Calculated properties

PBEsol gives alpha-sodium azide (external pressure of 1.5 GPa) a longest Na–X distance (X = first-shell neighbor) of 2.472 Å and a relative volume change of -7.933 %.